[HSE06] wurtzite ZnO, Cu at the Zn position next to a missing O atom (Cu_Zn–v_O), charge +2, spin 1/2, about Cs symmetry, nucleus: Zn with 4 O at 1.95 to 2.01 Å, 3.15 Å from the atom with the most spin, mean of 2 alike (remark: the isotropic part lacks core polarization): isotropic hyperfine coupling constant of ⁶⁷Zn = 0.65 MHz, axial component (A∥ − A_iso)/2 of the ⁶⁷Zn hyperfine tensor = 0.70 MHz